formula & symmetry & case & theory & result \\
\hline
LaRhP & I4$_{1}$md, No. 109 & (110)-oriented surface, 4.3 Å film & MS-PBEl & density of states within about 0.2 eV of the Fermi level 0.610 states/eV per atom \\
Bi$_{5}$SbTe$_{4}$S$_{5}$ & Cm, No. 8 & - & rev-vdW-DF2 & volume 30 Å³ per atom \\